A substitutional magnesium impurity at the lutetium site in monoclinic La2LuO6Y (space group P21/c) (1/4 substitution) was studied in r2SCAN+rVV10, where its substitution energy equals 5.11 eV.

the tetragonal Co2Fe6N(101) surface (space group I4/mmm) (film thickness 12.3 Å) was studied in PBEsol, where its magnetic moment equals 1.94 μB/atom.

Within r²SCAN, the rhombohedral C2HfTaV(11-20) surface (space group R3m) (film thickness 9.3 Å) is found to have a surface energy of 3.20 J/m2.

A neutral nickel vacancy (13-fold site) in trigonal BNi6Si2 (space group P31m) (27-atom simulation cell, with respect to the elemental phases) was studied in LDA (remark: doubtful: it includes the strain energy of another functional's geometry), where its formation energy equals 1.42 eV.

monoclinic Hf2N6Ti3Zr (space group Cm) was studied in optB88-vdW, where its density of states within about 0.4 eV of the Fermi level equals 0.385 states/eV per atom.

Within SOGGA11, a neutral titanium antisite on the scandium site in tetragonal Ir9ScTi2 (space group P4/mmm) (48-atom simulation cell, with respect to the elemental phases) (remark: doubtful: it includes the strain energy of another functional's geometry) is found to have a formation energy of -0.74 eV.

A substitutional tin impurity at the phosphorus site (next to 4 In) in monoclinic AlIn7P2Sb6 (space group Pm) (1/4 substitution) was studied in r2SCAN+rVV10, where its calculated gap between filled and empty levels equals 0.000 eV.

Within HSEsol, a (100)-oriented film of MgSbZr (about 11 Å thick, orientation given in the ordered crystal's axes, with zinc in place of the outermost magnesium) is found to have a density of states within about 0.2 eV of the Fermi level of 0.274 states/eV per atom.

Within HSE06, tetragonal Ca4LaSe5 (space group I4/mmm) is found to have a density of states within about 0.2 eV of the Fermi level of 0.133 states/eV per atom.

Within r²SCAN, a substitutional zirconium impurity at the bismuth site in cubic Bi4O12Si3 (space group I-43d) (1/8 substitution) is found to have a lattice constant a of 10.26 Å, a mean distance from the doped site to its 3 nearest neighbours of 2.072 Å and a change in volume per atom of -1.448 %.

the tetragonal CdHg2S4Zn(100) surface (space group I-42m) (film thickness 8.6 Å) was studied in PBEsol, where its surface energy equals 0.71 J/m2.

A substitutional iridium impurity at the tungsten site in tetragonal BW2 (space group I4/mcm) (1/16 substitution) was studied in AM05, where its density of states within about 0.4 eV of the Fermi level equals 0.504 states/eV per atom.